DFT results

Compound & Space group & System & Theory & Remark & Result \\
\hline
MoReS4 & P-6m2 & - & rev-vdW-DF2 & - & volume 17.7 Å³/atom \\
TlIn$_{3}$N$_{4}$ & P3m1, No. 156 & - & GFN1-xTB (tight binding) & - & lowest optical phonon at the zone centre (negative if imaginary) 41.10 cm⁻¹ \\
CoNi$_{3}$B$_{2}$ & C2, No. 5 & - & MACE-MPA-0 (machine-learned potential) & without LO-TO splitting & highest zone-center phonon frequency 501 cm-1 \\
TiNbMoN$_{3}$ & P3m1, No. 156 & - & SevenNet-0 (machine-learned potential) & - & shear modulus (Hill average) 49.49 GPa; Young's modulus (Hill average) 137.8 GPa; elastic constant C11 337.8 GPa; elastic constant C12 193.6 GPa; elastic constant C13 186.2 GPa; elastic constant C33 208.7 GPa \\
AgSn$_{2}$Sb$_{2}$ & P$\bar{3}$m1, No. 164 & at a pressure of 2 GPa & GGA-PBEsol & - & density of states within about 0.2 eV of the Fermi level 0.479 states/eV per atom \\
GaAlSb2 & R3m & +1.5% biaxial strain in the (0001) plane & GGA-PBE & - & strain normal to the (0001) plane -0.707 % \\
Ga$_{5}$AlN$_{6}$ & P3m1, No. 156 & - & GFN1-xTB (tight binding) & - & shear modulus (Hill average) 52.02 GPa; Young's modulus (Hill average) 132.5 GPa; elastic constant C11 174.3 GPa; elastic constant C12 64.80 GPa; elastic constant C13 50.42 GPa; elastic constant C33 197.5 GPa \\
Pt$_{3}$Cu$_{2}$Hg$_{3}$ & P4mm, No. 99 & (001) in-plane biaxial strain of +1% & PET-MAD-S 1.6 (machine-learned potential) & - & volume 16.8 Å³/atom \\